Simulation summary

r2SCAN+rVV10 run on PdK2F5 (No. 123) finished: ΔE_f = -2.35 eV atom⁻¹
r2SCAN run on MnZn3S4 (No. 121) finished: ΔE_f = -1.00 eV atom⁻¹
HSE06 run on Al2SiTe (No. 122) finished: ΔE_f = -0.22 eV atom⁻¹
r2SCAN run on Cs3PSe4 (No. 62) finished: ΔE_f = -1.09 eV atom⁻¹